| Formula | Symmetry | Theory | Remark | Shear modulus (Hill average) [GPa] | Young's modulus (Hill average) [GPa] | Elastic constant C11 [GPa] | Elastic constant C12 [GPa] | Elastic constant C13 [GPa] | Elastic constant C33 [GPa] |
|---|---|---|---|---|---|---|---|---|---|
| Ir₂Te | No. 194 | MACE-MPA-0 (machine-learned potential) | doubtful: it relaxed to a cell whose proportions differ from the given one's by over 8% | 42.59 | 116.7 | 211.6 | 146.9 | 118.7 | 177.5 |